DFT results

1. YNi4ZnSn2 (space group R-3m, No. 166), (11-20) surface plane, 4.2 Å slab: HISS calculated band gap 0.00 eV
2. BiAs3Se6 (space group P21/m): r2SCAN meta-GGA calculated band gap 0.75 eV
3. Hf3TiPd2 (space group P4mm), (110) surface, 9.1 Å film: HSEsol calculated band gap 0.00 eV
4. Sc4Li2AlGa3 (space group Amm2, No. 38): HSE12s calculated band gap 0.00 eV
5. Ti2Ga3 (space group P4/m), (100) surface, 21.7 Å film: HSE06 hybrid DFT calculated band gap 0.00 eV
6. CdSiPAs (space group I212121, No. 24): HSE06 hybrid DFT calculated band gap 1.91 eV
7. HfPdZn2 (space group F-43m, No. 216): MS-PBEl calculated band gap 0.00 eV
8. Sc2PBi (space group R-3m), (11-20) surface, 3.8 Å film: HISS calculated band gap 1.40 eV